formula; symmetry; theory; orbital moments (spins along c, Eu) [μB]; orbital moments (spins along a, Eu) [μB]
NaLaEuF₆; P3; r2SCAN+SOC; -0.027; -0.032